Calculated properties

Q: What does r²SCAN give for rhombohedral In<sub>6</sub>GaAs<sub>6</sub>Sb in R3m, no. 160 (+3.6% biaxial strain in (0001), no Poisson relaxation)?
A: The mean nearest-neighbour distance is 2.677 angstrom, the shortest In–neighbor distance in the first coordination shell is 2.666 angstrom and the largest In–ligand distance in the first coordination shell is 2.803 angstrom.